Hf3InN (Cmcm) by r²SCAN → cell volume per atom 17.7 A^3/atom
SnGe (R-3m) by r²SCAN → N(E) within ~0.2 eV of E_F 0.137 states/eV per atom
In5GaN6 (P31m, #157) by r²SCAN → calculated energy band gap 0.29 eV
HfPdCuGa (F-43m) by RPA@r²SCAN → heat of formation -0.53 eV atom⁻¹
B5N2P2As (I-4m2, #119) by MACE-MPA-0 (machine-learned potential) → bulk modulus 190 GPa
SrAg5 (F-43m, #216), 2 GPa by LDA (remark: doubtful) → N(E) within ~0.2 eV of E_F 0.503 states/eV per atom
AgCu4 (I4/m, #87) by PET-OMAD-S (machine-learned potential) → minimum optical phonon frequency ω_min at the Γ point (imaginary modes negative) 132.1 cm-1
Rb2AgCuTe2 (P-6m2) by HSE06 → calculated energy band gap 1.29 eV